Compound; Space group; Method; Result
sodium thallium lead selenide NaTlPb2Se4; P2/m, #10; r2SCAN+rVV10; formation energy -0.65 eV per atom
gadolinium copper oxide Gd3CuO6; P-1, #2; r²SCAN; "elastic constant (C24) 8.6 GPa; elastic constant (C25) -6.1 GPa; elastic constant (C26) 6.0 GPa; elastic constant (C34) -7.6 GPa; elastic constant (C35) -23.7 GPa; elastic constant (C36) 6.3 GPa"
BiMg2O2(AsO4); Cmcm, #63; r²SCAN; formation energy -2.08 eV per atom
Pd9In2Sn; P4/mmm; r²SCAN; volume 16.0 Å³ per atom
KV6O11; P21; r2SCAN+U; "calculated least direct gap slope with log volume 0.85 eV; log moment slope with log volume 0.15; hydrostatic bulk modulus 177 GPa"
VW4Cr5 intermetallic; P4/mmm, #123; r²SCAN; "unscreened plasma energy of free electrons 4.87 eV; least unscreened plasma energy over polarisations 4.41 eV; lowest plasmon 17.37 eV; sunlight absorbed by an opaque piece 39 %; daylight through a 10 nm film 13 %; width of hyperbolic range 0.00 eV"
cerium titanium antimonide Ce3TiSb5; P6_3/mcm, #193; r2SCAN+rVV10; "permittivity at 633 nm (ε1) 6.2; permittivity at 633 nm (ε2) 21"
BaCaZnBi2; Cmc21; r2SCAN+rVV10; volume 32.7 Å³ per atom
tin telluride Sn2Te3; Pnma, #62; r2SCAN+rVV10; "electrons per atom (filled shells, Sn 5s) 1.7; band centre from the Fermi level (filled shells, Sn 5s) -6.49 eV; electrons per atom (filled shells, Sn 5p) 2.1; electrons per atom (filled shells, Te 5s) 1.8; band centre from the Fermi level (filled shells, Te 5s) -11.23 eV; electrons per atom (filled shells, Te 5p) 4.2"
calcium manganese aluminum sulfide Ca2MnAlS5; Cmc2_1, #36; r²SCAN; "elastic constant (C11) 128 GPa; elastic constant (C12) 32.3 GPa; elastic constant (C13) 27.9 GPa; elastic constant (C22) 66.1 GPa; elastic constant (C23) 41.3 GPa; elastic constant (C33) 74.5 GPa"
EuGeS3; P-1; r2SCAN+rVV10; "elastic constant (C24) 6.1 GPa; elastic constant (C25) 0.3 GPa; elastic constant (C26) -6.7 GPa; elastic constant (C34) 2.9 GPa; elastic constant (C35) 7.5 GPa; elastic constant (C36) -2.1 GPa"
Pb2CdPuO6; C2/m; r2SCAN+U; "mean Bader charge (Pb) 1.38 e; mean Bader charge (Cd) 1.34 e; mean Bader charge (Pu) 2.65 e; mean Bader charge (O) -1.12 e"
BaRh2InGa intermetallic; P4/nmm, #129; r²SCAN; "electrons per atom (filled shells, In 5p) 2.0; band centre from the Fermi level (filled shells, In 5p) -3.17 eV; electrons per atom (filled shells, Ga 4s) 1.3; band centre from the Fermi level (filled shells, Ga 4s) -6.49 eV; electrons per atom (filled shells, Ga 4p) 2.2; band centre from the Fermi level (filled shells, Ga 4p) -2.48 eV"
scandium tantalum carbide Sc2Ta3C4; C2/m, #12; r²SCAN; "unscreened plasma energy of free electrons 3.64 eV; least unscreened plasma energy over polarisations 2.92 eV; lowest plasmon 21.30 eV; sunlight absorbed by an opaque piece 49 %; daylight through a 10 nm film 34 %; width of hyperbolic range 0.00 eV"
Cs2NaPCl6; Fm-3m, #225; r2SCAN+rVV10 shifted to the HSE06 gap; "onset of direct absorption at 10 per μm 3.74 eV; direct absorption at 589 nm 0.00 per μm; efficiency of an ideal solar cell 0.5 μm thick by direct absorption 0.6 %"
Y4MgGe4; Pnma; r²SCAN; formation energy -0.92 eV per atom